First-principles data

Task: estimate the r2SCAN result for rhombohedral Cs₃Ag₃Bi₂ [R-3m, no. 166].
Answer: computed direct band gap 1.63 eV

Q: What does r2SCAN+rVV10 give for monoclinic bismuth orthoborate (BiBO₃) [P2₁/c, no. 14]?
A: The bulk modulus B0 is 71 GPa.

Q: What does r2SCAN+rVV10 give for the (100) face of half-Heusler TiPdSn [F-43m, no. 216]?
A: The E_surf is 1.9 J/m².

Q: What does r2SCAN+U give for perovskite ErVO₃?
A: The ρ is 8.05 g/cm³ and the decomposition energy ΔEd (compound minus competing phases) is -36 meV/atom.